r²SCAN+rVV10 run on SiH3(NMe2) on the adsorbate-free Mo(110) surface, coverage 0.89 per nm², reacted: split into SiC2H6N (on Mo) and 3 × H (on Mo), 3 Si-H bonds opened (remark: this method missed its lab check; other products may be lower) finished: reaction energy for chemisorption from the gas, with reaction at the surface (negative = exothermic) = -4.09 eV
HSE06 on r²SCAN geometries run on InGaZnO4 with an amorphous structure, O atom (bonded to 2 Ga and 1 Zn at 1.78 to 1.98 Å), defect-free, melt-quenched sample 8 (remark: such values missed their lab check; a learned potential made the glass) finished: ¹⁷O NMR quadrupolar coupling parameter C_Q = 4.53 MHz
r²SCAN+rVV10//rev-vdW-DF2 run on SiH2F2* ⟶ SiHF2* + H* at the Si-terminated (011) facet of RhSi (MnP structure type, lattice constants b < a < c) (remark: the same calculation in rev-vdW-DF2 missed its lab check; the barrier may be too low, as DFT didn't follow the whole path) finished: activation energy (E_a) relative to the adsorbed reactant state = 0.03 eV, transition-state energy relative to the gas-phase reactant = -0.64 eV
rev-vdW-DF2 run on interstitial O atom beneath the Rh(111) surface, least strongly bound atom of the O adlayer (10.6 nm⁻², 6 per cell), lowest-energy site at a depth of up to 2.15 Å, other adatoms remaining on the surface finished: O height above the topmost atoms of the clean surface = -0.50 Å, distance from the oxygen atom to its nearest rhodium neighbor = 1.91 Å, nearest-neighbor O–O distance between this atom and the rest of the layer = 2.60 Å, q_Bader(O) = -0.84 e
PBE0-D3(BJ)//ωB97X-D3(BJ) run on gas-phase dissociative ionization e⁻ + ZnEt(tBu) → Zn(tBu)⁺ + C2H5 + 2 e⁻ (remark: not checked against measurements) finished: E_th (thermochemical, 0 K) = 9.10 eV
r²SCAN+rVV10 run on Sc-Nb co-doped m-ZrO2 (P21/c), 6.25 cat% Sc and 6.25 cat% Nb, stress-free, Zr28Sc2Nb2O64 SQS supercell, one configuration (remark: not checked against measurements) finished: VRH bulk modulus = 168 GPa, G_H = 92 GPa
r²SCAN ΔSCF on r²SCAN+rVV10 geometries run on Cu(111) (clean surface), surface Cu atom (bonded to 9 Cu, and to Al and Br of the adsorbate; 0.1 Å below the adsorbate-free surface's top heavy atom) beside intact adsorbed AlBr3, adsorbate coverage of 1.14 per nm² (remark: its lab check passed, but had no case like this) finished: Cu 2p3/2 binding energy (referenced to the Fermi level, calibrated to one measured line) = 933.01 eV, ΔBE(Cu 2p3/2) vs. the substrate peak = 0.20 eV, Cu 2p3/2 CLS in the initial-state approximation, relative to the substrate peak = 0.14 eV, final-state term of ΔE_B(Cu 2p3/2) relative to the substrate peak = 0.06 eV
HSE06-D3(BJ)//r²SCAN+rVV10 with a ωB97M-V cluster correction run on α-cristobalite SiO2(101) with 4.9 single silanols per nm², etch step (*O)3ZrF + H2O(g) → (*O)2ZrF(OH)···*OH (H2O adding across the Zr-O back bond; Zr in place of the reacting Si atom), 1.63 nm² cell (remark: not checked against measurements) finished: adsorption energy E_ads before reaction (negative = exothermic) = -1.06 eV, energy of reaction (infinitely separated reactants to product) = -0.33 eV
optB88-vdW//rev-vdW-DF2 run on CN adlayer on the Si-terminated ZrSi2(021) surface (c < a < b), periodic surface cell of 0.92 square nanometres (remark: not checked against measurements; lies above a mixture of thinner and denser layers in rev-vdW-DF2) finished: adlayer energy of formation normalized per adsorbate, 4.4 adsorbates per nm², reference gases CH4, NH3 and H2 = 2.02 eV, adlayer energy of formation normalized per adsorbate, 6.6 adsorbates per nm², reference gases CH4, NH3 and H2 = 2.17 eV
DD-PBE0 run on interstitial hydrogen in amorphous indium gallium oxide (In:Ga = 2:1) (remark: a learned potential made the glass; not checked against measurements; some of its traps are shallow in r2SCAN, and may ionise in a larger cell) finished: site-to-site standard deviation of the +1/-1 thermodynamic transition level = 0.24 eV, std. dev. of ε(+1/-1) across sites, each charge state taken after any hop to lower energy = 0.23 eV
rev-vdW-DF2 run on reaction NbCp2* → Nb(Cp)* + (Cp)* on Si-terminated NbSi2(10-12) (remark: this method missed its lab check) finished: activation energy (E_a) relative to the adsorbed reactant state = 0.17 eV
HSE06 on r²SCAN geometries run on PbS (Fm-3m), cleavage on the (100) plane, cut between atomic planes 2.99 Å apart, with Pb and S outermost on both sides (remark: not checked against measurements; may depend on the slab's thickness) finished: relaxed W_sep (1×1 cell, total for the two surfaces) = 0.348 J/m2
transition-state theory on r²SCAN+rVV10 run on amorphous TiO2 film surface with an areal OH density of 4.1/nm², reaction O-H* + Ti(NMe2)4 → O-Ti(NMe2)3* + HNMe2 (Ti(NMe2)4 = tetrakis(dimethylamido)titanium) at a full inhibitor layer of butanethiol (bound by BuSH + OH* → C4H9S* + H2O; 2.7 per nm²), 1.46 nm² supercell, gas pressure 10 Pa (remark: not checked against measurements; a lower path may exist; a surface atom is drawn up, over an unknown barrier; from a constrained structure, not a true saddle; one patch of a glass that a learned potential made; the separated products may be too high; the top may be a constrained point on the way into the layer; with estimated vibrations) finished: log10 of the net turnover frequency in s⁻¹ at 150 °C, neglecting competing reactions = -3.8, log10 of the net turnover frequency in s⁻¹ at 250 °C, neglecting competing reactions = -4.5, log10 of the net turnover frequency in s⁻¹ at 350 °C, neglecting competing reactions = -4.9
ωB97X-D3(BJ) run on gaseous GeF3I, name: trifluoroiodogermane finished: zero-point vibrational energy = 0.222 eV, lowest harmonic vibrational frequency = 140 cm⁻¹, highest harmonic vibrational frequency = 767 cm⁻¹
PBE0-D3(BJ) on r²SCAN+rVV10 geometries run on a-SiO2 with OH:Si = 1:6 (Si36O75H6 cell), one HF molecule, deepest energy well in a single cell, centered 2.55 Å from the closest atom of the undisturbed matrix, with a closest contact of 1.59 Å between H and O (remark: not checked against measurements; the glass is a bond-switching model) finished: E_sol (vs. free gas, < 0 if bound) = -0.55 eV
r²SCAN+rVV10 run on polar o-Hf0.5Zr0.5O2 with 6.25% of the cations replaced by Ba and 3.12% of the O sites left vacant as compensation, (111) film, in-plane biaxial strain -2%, a single quasi-random Hf15Zr15Ba2O62 configuration finished: density = 8.265 g/cc, effective IR-active phonon frequency = 304 cm⁻¹
binary-encounter-Bethe (BEB) theory on Hartree-Fock orbitals with an ωB97M-V threshold run on gaseous GaMe2(Me-amd), name: (N,N'-dimethylacetamidinato)dimethylgallium (remark: not checked against measurements) finished: total ionisation cross section σ_ion for 50 eV electrons = 21.4 Å², total ionisation cross section σ_ion for 70 eV electrons = 22.8 Å², total ionisation cross section σ_ion for 100 eV electrons = 22.4 Å², total ionisation cross section σ_ion for 200 eV electrons = 18.0 Å², total ionisation cross section σ_ion for 500 eV electrons = 10.8 Å², total ionisation cross section σ_ion for 1000 eV electrons = 6.66 Å²
HSE06-D3(BJ)//r²SCAN+rVV10 with a CCSD(T) cluster correction run on otherwise passivated Si(110):H surface, reaction SiH2CH3* + H* → SiH2* + CH4(g) (elimination from an adsorbed fragment; the group's CH3 leaves with the other site's H) at two bonded surface atoms (Ge-SiH2CH3 and Ge-H), computational cell spanning 1.25 nm^2 (remark: not checked against measurements) finished: activation barrier (from the start of the path) = 2.85 eV
PBE0-D3(BJ)//ωB97X-D3(BJ) run on the reactant complex of the gas-phase reaction MoO2Br2 + Si(NH2)(OSiH3)3 → MoO2(NH2)Br + SiBr(OSiH3)3, singlet; second reactant: a molecular model of an amino group on oxide; surface modeled: silicon oxynitride (remark: not checked against measurements) finished: relative enthalpy ΔH at 298 K (isolated reactants taken as zero) = -76.8 kJ mol⁻¹
transition-state theory on ωB97M-V//r²SCAN+rVV10 run on amorphous HfO2 with 6.7 OH per nm², reaction [C4H9S]* + HfI4 → I* + [C4H9S]HfI3 at a full inhibitor layer of butanethiol (bound by BuSH + OH* → C4H9S* + H2O; 3.3 per nm²), 1.19 nm² cell, gas at 10 Pa (remark: not checked against measurements; from a constrained structure, not a true saddle; in the adsorbed product the ligand only bridges to the surface; one patch of a glass that a learned potential made; with estimated vibrations) finished: log k_b (base 10, backward reaction, s⁻¹) at 250 °C = 8.9
transition-state theory on r²SCAN+rVV10 run on amorphous SiC:H dielectric whose H atomic fraction is 42% (represented by Si40C44H60), reaction Si-H + H2O → Si-OH + H2 of one molecule with one Si-H bond, one bond (1.48 Å) selected as representative, nearest neighbors of the attacked Si: H 1.48 Å, C 1.87 Å, C 1.89 Å, C 1.90 Å, leaving H bonded to 1 Si (remark: not checked against measurements; the glass is a bond-switching model; other bonds change too; may be several orders of magnitude too high; no tunnelling or back reaction) finished: log10 of the reaction rate constant k in s⁻¹ at 25 °C, starting from the molecular precursor state beside the bond = -32.4, log10 per-bond rate (s⁻¹, equilibrated with 1 bar of gas, 25 °C) = -34.2
DFT (PBEsol) run on hydroxylated α-Al2O3(0001), with 15.3 bridging OH per nm², band of the O-C stretch of CH3 bonded to O (the lower in wavenumber of 2 such; 2 modes per cell) at the reacting site after the step O-H* + Hf(OMe)4 → O-Hf(OMe)3* + MeOH, 1.4 nm² cell (remark: such values missed their lab check in r2SCAN+rVV10; the product may have lower forms) finished: intensity-weighted harmonic frequency ΣI_iω_i/ΣI_i = 1110 cm⁻¹
r²SCAN with a full core hole run on amorphous In-Ga-Zn oxide (In:Ga:Zn = 3:1:2), O atom (of those within 4 Å) whose 1s level changes most at an O vacancy (charge 0) (remark: such values missed their lab check; a learned potential made the glass; some sites may ionize in a larger cell; some sites include a lasting rearrangement of the glass) finished: O K-edge XAS leading-edge position at a cross section of 0.25 Mb, averaged across 14 absorbing sites, with 1 eV broadening and energies calibrated to the measured ZnO peak = 531.70 eV, lowest O K-edge XAS onset energy among 14 sites (at a cross section of 0.25 Mb, broadened by 1 eV, aligned to the experimental ZnO peak) = 530.95 eV, maximum O K-edge absorption onset over 14 sites (cross-section threshold 0.25 Mb, 1 eV broadening, calibrated to the measured ZnO peak) = 532.60 eV, 1σ scatter of the O K-edge XAS onset over 14 sites = 0.42 eV, O K-edge XAS centroid (528–548 eV, 1 eV broadening, calibrated to the measured ZnO peak, averaged over 14 sites) = 538.50 eV, O K-edge absorption centroid (528–548 eV, 1 eV broadening, calibrated to the measured ZnO peak, minimum over 14 sites) = 538.12 eV
PBE0-D3(BJ) run on gas-phase reaction Cu(nacnac)(PH3) → Cu(nacnac) + PH3, nacnac: N,N'-dimethyl-2,4-pentanediiminato finished: interatomic distance from copper to the phosphorus atom of the leaving ligand in the reactant = 2.121 Å, total Wiberg-Mayer bond order to the dissociating ligand = 0.48, reciprocal of the compliance constant of the bond that breaks = 157 N/m, total Bader charge of the departing ligand in the reactant complex = 0.09 e, electronic dissociation energy with fragments kept at their geometries in the reactant = 146 kJ mol⁻¹